Simulation summary

SiOSe$_{3}$ in P3$_{1}$, #144 by r2SCAN+rVV10 => heat of formation -0.95 eV/atom